DFT results

In5AlP5As [P3m1, no. 156], Cd substitutional on Al, 1 in 4 / r2SCAN meta-GGA / energy of substitution: 1.56 eV
WPt [Pmma], (001) surface, 5.0 Å film / r2SCAN meta-GGA / density of electronic states g(E) within roughly 0.2 eV on either side of the Fermi level: 0.694 states/eV per atom
SiO2 [C2, no. 5], As substitutional on O (site 3 of 5), 1 in 16 / DFT (PBE) / net μ_spin per cell: 1 μB / maximum local spin moment: 0.323 μB
anatase TiO2 [I41/amd], under +0.75% of biaxial strain in the (001) plane / PBE+U / theoretical max. energy gap near E_F: 2.465 eV / theoretical energy of the lowest unoccupied state relative to the highest occupied state: 2.465 eV [experiment: unstrained TiO2 (anatase, I41/amd): band gap = 3.2 eV (bulk)]
SrCaIr2O6 [Amm2, no. 38] / DFT (PBE) / density of electronic states g(E) within roughly 0.4 eV on either side of the Fermi level: 0.486 states/eV per atom / spin polarization near E_F: -5.96 % / maximum local spin moment: 0.154 μB / enthalpy of mixing ΔH_mix from the Cmcm end members CaIrO3 and SrIrO3: 5.210 meV atom⁻¹
Co2NiSi6 [I4/mmm, no. 139], (100) face, 7.5 Å film / r2SCAN meta-GGA / mean nearest-neighbour (NN) spacing: 2.292 Å / film thickness (nucleus to nucleus): 5.896 Å / smallest interatomic separation: 2.245 Å
CuAlTe2 [R-3m, no. 166], Pb substitutional on Cu, 1 in 7 / DFT (PBEsol) / energy of substitution: -0.04 eV
AlGaAs2 [P-4m2] / PET-OMAD-S (machine-learned potential) / volume per atom: 22.8 Å³ per atom
MgZn2O3 [Imm2, no. 44], (010) face, 9.8 Å film / HSE06 hybrid DFT / ionisation energy: 7.11 eV
V3B2 [P4/mbm], Ta substituting for V (6-fold site), 1 in 18 / r2SCAN meta-GGA / energy of substitution: 0.36 eV
In3Al2P2As3 [Cm, no. 8], (010) face, 8.3 Å film / DFT (PBEsol) / surface energy per unit area: 0.68 J m⁻²
Cu3Sn [P63/mmc], neutral H interstitial, 24-atom cell / r2SCAN+SOC / density of electronic states g(E) within roughly 0.4 eV on either side of the Fermi level: 0.251 states/eV per atom
LiB2C4 [Cmmm], N substituting for B, 1 in 8 / DFT (PBE) / energy of substitution: -2.44 eV
PbAs2Se2Te2 [R-3m, no. 166] / rVV10 / E_form: -0.19 eV/atom
Hf2ZrCN [R3m, no. 160] / r2SCAN meta-GGA / E_form: -1.24 eV/atom
Ba4I5Cl3 [Pm, no. 6] / DFT-LDA / static k value: 8.7